r²SCAN ΔSCF on r²SCAN+rVV10 geometries run on silanol-terminated SiO2 (α-cristobalite, (101) face) with 4.9 single ≡Si–OH sites per nm², O atom (in C10H10LaO3; bonded to 2 O) of the adsorbed product of the step O-La(C5H5)2* + O3 → O-La(C5H5)(C5H5O3)* (earlier: LaCp3 binds at O-H and loses Cp as CpH), θ = 0.61 nm⁻² (remark: not checked against measurements; the product may have lower forms; less sure, as electrons probably drifted into a level that the hole pulls down) finished: ΔBE(O 1s) relative to the O atom bonded to 2 O atoms in O3(g) = -7.90 eV, O 1s CLS, final-state (screening) term, relative to O bonded to 2 O in gaseous O3 = -2.59 eV
RPBE on rescaled r²SCAN geometries run on NbAs (space group I41md), free-standing 0.69 nm thick (100) film, 4 atomic layers, with 2.4 F atoms/nm² adsorbed in an ordered layer on the top face, 300 K, current along [010] (remark: not checked against measurements; a slightly lower magnetic state may exist; for the clean film: a slightly lower magnetic state may exist) finished: ballistic conductance relative to the clean film along the same crystal direction = 0.733
r²SCAN with semicore states run on amorphous indium-zinc oxide (2:1 In:Zn), O atom (bonded to 2 In and 2 Zn at 1.94 to 2.17 Å), defect-free, melt-quenched sample 8 (remark: such values missed their lab check; a learned potential made the glass) finished: C_Q(¹⁷O) = 2.20 MHz
DFT (r2SCAN) run on amorphous gallium-zinc oxide (2:1 Ga:Zn), O atom (bonded to 2 Ga and 1 Zn; 2.81 Å from the defect) at an O vacancy (charge 0; the missing O was bonded to 3 Ga; nearest metals Ga at 1.4 Å, Ga at 1.6 Å, Ga at 2.0 Å, Zn at 3.4 Å and Ga at 3.5 Å) (remark: not checked against measurements; a learned potential made the glass; with the core hole its sign may differ) finished: initial-state O 1s core-level shift (CLS) from the mean O binding energy in the defect-free film = 0.02 eV, O 1s binding energy shift in the initial-state approximation, relative to the same atom without the defect = 0.01 eV
ωB97M-V/SMD//B3LYP-D4 with no outer waters run on [WOF3(OH)(H2O)]⁻(aq), distorted octahedral, S = 1/2 finished: intrinsic atomic orbital partial charge on tungsten = 2.00 e, mean IAO partial charge on the F ligands = -0.63 e, net charge of the inner-sphere water molecule in the intrinsic atomic orbital basis = 0.12 e, oxo ligand charge (IAO) = -0.71 e, IAO fragment charge of the hydroxido ligand = -0.51 e, intrinsic atomic orbital (IAO) charge of the most positive hydrogen = 0.431 e
PBEsol on r²SCAN+rVV10 geometries run on perovskite-phase CaTiO3 with 2 gadolinium substituted for calcium and 1 calcium vacancy for every 8 formula units, lowest-energy ordering sampled, stress-free Pm structure, pseudocubic axes labeled so that a ≤ b ≤ c (remark: not checked against measurements) finished: a-axis Born effective charge averaged over the Ti atoms = 6.79 e, mean Ti BEC along b = 6.48 e, mean Born effective charge Z*_cc of Ti = 6.49 e, a-axis Born effective charge averaged over the O atoms = -3.08 e, mean O BEC along b = -2.99 e, mean Born effective charge Z*_cc of O = -3.02 e
transition-state theory on r²SCAN+rVV10 with PBEsol's prefactor run on lone W adatom on stepped Ru(0001) at the B step (triangular microfacet) (remark: this method missed its lab check on barriers; the adatom is metastable, as it's lower once it enters or rearranges the surface; the program warned about an electronic state; the slab's magnetism may be an artefact) finished: Γ_edge per path for hops along the step foot at 25 °C = 0.0025 s⁻¹, Γ_edge per path for hops along the step foot at 100 °C = 2.4 s⁻¹, Γ_edge per path for hops along the step foot at 250 °C = 6100 s⁻¹, Γ_edge per path for hops along the step foot at 400 °C = 470000 s⁻¹
r²SCAN on HSE06 geometries run on alpha-Al2O3 (space group R-3c), Rh on Al's site, charge -1, spin 1/2, about C1 symmetry, nucleus: O with 3 Al at 1.81 to 1.94 Å and 1 Rh at 2.03 Å, 2.03 Å from the atom with the most spin, mean of 2 alike (remark: in a test radical the isotropic part was over 25% off the all-electron value) finished: ¹⁷O Fermi contact term = -10.2 MHz, A_dip(¹⁷O) (A∥ = A_iso + 2A_dip) = -1.81 MHz
DFT (LDA) run on MoSSe homobilayer with atomic sequence Se-Mo-S-S-Mo-Se from the bottom, stacked midway between AbA BcB and AbA CaC, -2% in-plane biaxial strain, sites labeled bottom to top, uppercase for anions and lowercase for cations (remark: not checked against measurements) finished: energy difference ΔE with respect to the AbA BcB stacking order = 19.72 meV per unit cell, interlayer separation measured between the facing planes of atoms = 3.027 Å
LAK on r²SCAN geometries run on amorphous indium-zinc oxide (5:1 In:Zn), O atom (bonded to 3 In; 3.14 Å from the defect) at interstitial H (charge -1; as a hydroxyl; nearest metals Zn at 2.4 Å, In at 2.6 Å, In at 2.9 Å, In at 3.0 Å and In at 3.0 Å) (remark: such values missed their lab check; a learned potential made the glass; the structure isn't a minimum in HSE06; it may ionize in a larger cell; metals trap two of the electrons, and in HSE06 such forms are almost never as stable as charge +1; includes a lasting rearrangement of the glass) finished: C_Q(¹⁷O) = 4.87 MHz
harmonic transition-state theory on optB88-vdW//rev-vdW-DF2 run on SiCl3–Cl bond-breaking step SiCl4* → SiCl3* + Cl* on Si-terminated CoSi2(111) with 0.7 iPr-dad nm⁻² preadsorbed, 1.49 nm² cell, iPr-dad: 1,4-diisopropyl-1,4-diazabutadiene (remark: the same calculation in rev-vdW-DF2 missed its lab check on clean surfaces' barriers; may be too fast, as any rise to the separated fragments isn't counted) finished: log10 of the forward rate constant in s⁻¹ at 200 °C = 2.5, log10 of the forward rate constant in s⁻¹ at 300 °C = 4.3, log10 of the forward rate constant in s⁻¹ at 400 °C = 5.5, log10 of the unblocked reaction probability per gas-surface encounter at 300 °C (no blocking by the layer) = -5.9
PBE0-D3(BJ)//ωB97X-D3(BJ) run on gas-phase ion-pair formation e⁻ + CoCp(CO)(CNMe) → Co(CO)(CNMe)⁺ + Cp⁻ + e⁻, CNMe: methyl isocyanide (remark: not checked against measurements) finished: thermodynamic energy threshold E_thr at 0 K = 7.22 eV
PBEsol on HSE06 geometries run on amorphous InGaZn4O7 with an amorphous Al2O3 overlayer, N on O's site with added H (charge 0; 6.8 Å into the amorphous InGaZn4O7 from the interface; nearest its centre are H at 1.4 Å, N at 1.4 Å and O at 1.6 Å) in a stack (remark: atoms' shifts narrowly missed their lab check; one small model of the interface; includes a wider rearrangement of the stack) finished: defect-induced O 1s BE shift in the initial-state approximation (one atom, 3.7 Å from the defect center) = 0.01 eV, initial-state contribution to the defect-induced O 1s binding-energy shift ΔE_B of an individual atom 3.8 Å from the defect center (algebraically lower of 2 distinct shifts at that distance) = -0.16 eV, initial-state O 1s BE shift due to the defect for the atom with the higher of 2 distinct values 3.8 Å from its center = 0.07 eV, defect-induced In 3d BE shift in the initial-state approximation (one atom, 3.8 Å from the defect center) = 0.01 eV, defect-induced Zn 2p BE shift in the initial-state approximation (one atom, 4.4 Å from the defect center) = 0.06 eV
r²SCAN ΔSCF run on cubic AlAs, aluminum vacancy adjacent to a hydrogen interstitial defect (V_Al–H_i), charge -2, atom: As with 1 H at 1.51 Å and 3 Al at 2.46 Å, 1.5 Å from the defect (remark: such values missed their lab check; one k-point can split like atoms by about 0.3 eV) finished: change in arsenic 3d binding energy from its perfect-crystal value = -0.16 eV, initial-state As 3d binding-energy shift with respect to the pristine crystal = -0.31 eV, core-hole screening component of the arsenic 3d XPS chemical shift vs. the defect-free crystal = 0.15 eV
LAK ΔSCF on r²SCAN geometries run on amorphous indium-gallium oxide (3:1 In:Ga), Ga atom (neighbours O at 1.91, 1.94, 2.01 and 2.11 Å; H at 1.60 Å; nearest metal Ga at 3.11 Å; 1.6 Å from the defect) at interstitial H (charge -1; as H on metal; nearest metals Ga at 1.6 Å, Ga at 2.9 Å, In at 2.9 Å, In at 3.0 Å and Ga at 3.2 Å) (remark: not checked against measurements; a learned potential made the glass; usually not the lowest form at this charge; without the cell's charged background, about 0.2 eV higher per unit of positive charge) finished: Ga 2p chemical shift in binding energy, referenced to the average of all Ga sites in the defect-free film = -0.56 eV
ωB97M-V/SMD//B3LYP-D4 run on first transition state in the aqueous oxidation of the Ge-Si bond of Ge(SiH3)2(OH)-SiH3 (a cluster model of SiGe) by H2O2 with HCl, 3 further explicit waters, etchant at 1 mol/L, its parts already together, multistep oxidation; at this point: Si-O forms and H transfer finished: Wiberg bond order between the central Ge and the leaving Si = 0.90, intrinsic atomic orbital (IAO) charge on the Ge center = 0.20 e, IAO charge on the leaving Si = 0.58 e
rev-vdW-DF2//r²SCAN+rVV10 run on bulk solid phase of MgF2 (space group P42/mnm), etch reaction MgF2(s) + 2 Htfac(g) → Mg(tfac)2(g) + 2 HF(g) (tfac = trifluoroacetylacetonate) (remark: only r2SCAN+rVV10 has a lab check's verdict) finished: overall reaction energy per removed atom = 2.38 eV
PBEsol on HSE06 geometries run on zinc-blende GaP, phosphorus antisite on the gallium site (P_Ga), charge -1, spin 1/2, about C3v symmetry, nucleus: Ga with 4 P at 2.32 to 2.38 Å, 4.66 Å from the atom with the most spin, mean of 3 alike finished: Voronoi atomic spin population ρ = 0.003 electrons
DFT (r2SCAN) run on B1-phase AlN with Ca occupying 12.5% and Sn occupying 12.5% of cation sites, zero external stress, random alloy modelled by one Al36Ca6Sn6N48 SQS (remark: the same calculation in r2SCAN+rVV10 missed its lab check) finished: energy referenced to the wurtzite polymorph = 387.6 meV per formula unit
ωB97X-D3(BJ) run on vapor-phase conversion of Mo(CH2CHCH2)4 and BH3 into MoH(CH2CHCH2)3 and BH2CH2CHCH2 by exchange of ligands finished: entropy change at 298 K and 1 bar from the separated reactants to the singlet activated complex of step 1 of 2 = -141.8 J/(mol K), ΔE_ZPE (separated reactants → transition state of singlet step 1 of 2) = 9.4 kJ/mol
PBEsol on HSE06 geometries run on hexagonal BN, beryllium dopant on a boron site adjacent to a nitrogen vacancy (Be_B–V_N), at the measured lattice, charge -1, spin 1/2, about C2v symmetry, nucleus: Be with 2 N at 1.58 Å, part of the defect, 2.23 Å from the atom with the most spin (remark: the sign means little, as η is near 1) finished: e²qQ/h (⁹Be) = 1.75 MHz
PBE0-D3(BJ)/SMD//B3LYP-D4 with no outer waters and a literature proton hydration energy run on reaction [Pb(C6H5O7)(H2O)2]⁻(aq) ⇌ [Pb(C6H4O7)(H2O)]²⁻(aq) + H2O + H⁺(aq), ligand, in any protonation state: citrate (remark: the same calculation in ωB97M-V/SMD missed its lab check; the method's mean absolute error on like measurements is 4.1 log units) finished: ionisation constant pKa at 25 °C = 12.2
HSE06 ΔSCF on r²SCAN geometries run on HfSiO4 (space group I4_1/amd), fluorine dopant on an oxygen site adjacent to a hafnium vacancy (F_O–V_Hf), charge -1, atom: O with 1 O at 1.49 Å and 1 Si at 1.70 Å, 1.9 Å from the defect (remark: such values missed their lab check) finished: change in oxygen 1s binding energy from its perfect-crystal value = 1.87 eV
r²SCAN+rVV10 run on lone Al adatom on free-standing phosphorene-like (puckered) monolayer SnS (remark: not checked against measurements) finished: binding energy of the free neutral atom to the sheet (positive if bound) = 1.82 eV
DFT (r2SCAN) run on GaAlAs2 (P-4m2) with Cd on 12.5% of the Ga sites (1.4×10²¹ cm⁻³), ordered alloy, periodic array of neutral dopants, at the undoped r2SCAN lattice, site symmetry -42m (remark: not checked against measurements) finished: average Cd nearest-neighbor distance = 2.588 Å, shift of Cd away from its nominal lattice site = 0.00 Å, mean undoped-host bond length at the substitution site = 2.460 Å
ωB97M-V/SMD//B3LYP-D4 run on fifth transition state in the aqueous cleavage of the Si-N bond of SiF3-NHSi(NH2)3 (a cluster model of silicon nitride) by F⁻, 3 further explicit waters, etchant at 1 mol/L, associative path; at this point: Si-N breaks finished: Wiberg bond order between the central Si and the leaving N = 0.08, intrinsic atomic orbital (IAO) charge on the Si center = 2.01 e, IAO charge on the leaving N = -1.02 e
HSE06 on r²SCAN geometries run on single interstitial Pb atom in a-Si3N4, charge state q = +1, electron chemical potential at midgap, average over the cells' most stable sites (remark: not checked against measurements; a learned potential made the glass; the guest binds to a flaw of the glass in some cells; charge or spin leaves the guest in some cells) finished: solution energy with a gas-phase Pb atom as reference = -0.12 eV
r²SCAN-D4/SMD//B3LYP-D4 with 12 explicit outer waters run on the aqueous equilibrium [Bi(C2H8N2)(H2O)5]³⁺ + C2H8N2 ⇌ [Bi(C2H8N2)2(H2O)4]³⁺ + H2O, ligand, in any protonation state: ethylenediamine (remark: the same calculation in ωB97M-V/SMD missed its lab check; the method's mean absolute error on like measurements is 2.9 log units; a structure keeps a stray imaginary mode) finished: log K for binding at 25 °C = 6.7
optB88-vdW on rev-vdW-DF2 geometries run on pristine RuAl(110), ordered monolayer of the phosphonic acid C11H25O3P (R-PO(OH)2 → RPO3H* + ½ H2, R = undecyl) (remark: not checked against measurements; r2SCAN+rVV10's magnetism here may be an artefact; a small difference, which magnifies errors) finished: differential reaction energy per molecule from 3.19 to 3.99 molecules/nm² (negative = favorable) = -3.2 eV
LAK ΔSCF on r²SCAN geometries run on amorphous Al2O3 film with TaN(001) top and bottom electrodes, Al atom (bonded to 3 O at 1.75 to 1.79 Å and 1 N at 1.76 Å; 2.4 Å into the amorphous Al2O3 from the electrode's outer plane) in a stack (remark: atoms' shifts narrowly missed their lab check; one small model of the interface; the stack has a lower, rebuilt form; the oxide's binding energies are probably too high) finished: Al 2p BE (vs. E_F, calibrated to one measured line) = 75.05 eV
PBE0-D3(BJ)/SMD//B3LYP-D4 run on HO2⁻(aq) oxidation of the Si–C bond of the SiC or SiCO cluster model SiF3–CH2SiH3, 1 M etchant, +3 explicit H2O, multi-step oxidation (remark: this method missed its lab check; no saddle was found, so a constrained structure stands in for it; in ωB97M-V/SMD it lies below a neighboring minimum, so is no barrier from that side) finished: first transition-state free energy referenced to the reactants at infinite separation (silicon–oxygen bond formation, 25 °C) = 24.9 kJ/mol
rev-vdW-DF2 run on the reaction Si3H8* → SiH3SiH2SiH2* + H* on Si-terminated NbSi2(10-12) precovered with 7.8 CH3O per nm², 1.53 nm² cell (remark: the barrier may be too high, as the path starts above the reactants' lowest state; the surface itself rearranges; the layer rearranges into a higher form than its reference, and a lower one may exist) finished: r(Si···H) of the scissile bond in the transition structure = 1.65 Å, magnitude of the imaginary frequency at the transition state in the rigid-slab approximation = 207 1/cm, net Bader charge of the adsorbate at the transition state = -0.17 e, ZPE difference between transition state and initial state = -0.04 eV